Simulation summary

H-adsorbed Si(100) (θ = 1.7 H/nm², clean starting surface: p(2×2), buckled dimers), cell area 1.18 nm²; r2SCAN+rVV10 (remark: this method missed its lab check on level shifts); highest occupied level of the slab (relative to vacuum): -5.28 eV; lowest unoccupied level of the slab (relative to vacuum): -4.70 eV
a-SiO$_{2}$ with an OH site density of 4.1 sites/nm², full inhibitor layer of butyltrihydroxysilane (bound by Si(nBu)(OH)3 + H* → SiC4H11O2* + H2O), supercell area 1.45 nm², surface density 2.8 molecules per nm²; r2SCAN+rVV10 (remark: one patch of a glass that a learned potential made; the slab has a lower form); highest occupied level of the slab (relative to vacuum): -7.01 eV; lowest unoccupied level of the slab (relative to vacuum): -1.97 eV
β-Si$_{3}$N$_{4}$(0001) (NH$_{2}$: 6.0 nm⁻², NH: 6.0 nm⁻²), etch step (*N)2SiF2 + HF(g) + MeOH(g) → (*N)SiF3 + *NH + CH3OH(g) (HF breaking the Si-N back bond, with MeOH as the proton's relay; once the site has reacted with 1 HF; the site also has a dative bond to *NH2), in-plane cell area of 1.50 nm²; r2SCAN+rVV10; highest occupied level of the slab (before the step, relative to vacuum): -4.59 eV; lowest unoccupied level of the slab (before the step, relative to vacuum): -0.72 eV; highest occupied level of the slab (after the step, with any gaseous product gone, relative to vacuum): -4.53 eV; lowest unoccupied level of the slab (after the step, with any gaseous product gone, relative to vacuum): -0.58 eV